Simulation summary

Q: What does HISS give for tetragonal Lu3Ru2Ni (No. 123)?
A: The calculated VBM–CBM gap is 0.00 eV.

Task: estimate the r2SCAN meta-GGA result for the Si_Cu defect (site 2 of 2) in permingeatite (Cu3SbSe4) (1 in 24).
Answer: ΔE_sub 0.56 eV

Q: What does HSE06 hybrid DFT give for the (001) surface of ScZrGe (P4/nmm) (22.5 Å film)?
A: The electronic density of states near the Fermi level (within about 0.2 eV) is 0.388 states/eV per atom.

Task: estimate the r2SCAN meta-GGA result for YAuO2 (P63/mmc).
Answer: calculated lowest direct band-gap energy E_dir 3.084 eV